Computed values

Cu₃IrY₂ (space group R3̄m, No. 166) by PET-OMat-S (machine-learned potential) → c44 47.14 GPa, isotropic Poisson ratio (VRH) 0.344, longitudinal sound velocity v_l (polycrystalline) 4.205 km s⁻¹, polycrystalline transverse sound velocity 2.048 km s⁻¹, Θ_D (elastic) 266.1 K
SnTiS₂Se₂ (space group P3̄m1, No. 164) by v2-sregTM (remark: doubtful: the gap is so narrow that the bands may be inverted) → hole eff. mass (directional harmonic avg.) 0.198 mₑ
TlY₃ (space group Pm3̄m, No. 221), (111) plane strained biaxially by +1.5%, remaining dimensions unchanged by HSE06 (remark: without LO-TO splitting) → highest optical phonon frequency at Γ 163 cm^-1
Sn₂La₂ZnMg (space group Immm, No. 71) by PBEsol → softest optical mode frequency at q = 0 (negative if unstable) 39.35 cm^-1
AgAsF₄ (space group Pmn2₁, No. 31) by PBEsol (remark: without LO-TO splitting) → highest optical phonon frequency at Γ 549 cm^-1
Al₂MgSiO₆ (space group R3̄, No. 148) by MN12-SX → electron effective mass 0.40 mₑ
NbNa₂CsO₄ (space group I4̄2m, No. 121) by DD-RSH-CAM → calculated energy gap 7.46 eV
TiLi₂Ag₂S₄ (space group I4̄2m, No. 121), -2% axial strain in the [001] direction by HSE06 → E_onset (α = 10 μm⁻¹) 3.340 eV, reflectance R at λ = 589 nm 17.36 %, 589 nm refractive index 2.429, extinction coefficient k at 589 nm 0.000, 193 nm refractive index 1.525, extinction coefficient k at 193 nm 0.985
Al₂Rh₂Y (space group I4/mmm, No. 139) by mBEEF → heat of formation -1.01 eV/atom
Fe3Pt2Pd3 (space group P-4m2), on the lattice of Fe3Pt2Ni3 by PBEsol → magnetization M 1.18 μB/atom
BaPb2P2O8 (space group R3m) by LAK (remark: doubtful: it includes the strain energy of another functional's geometry) → heat of formation -2.54 eV/atom
Ni₁₅CoFe₄ (space group P4/mmm, No. 123) by HSE06 → calculated energy gap 0.00 eV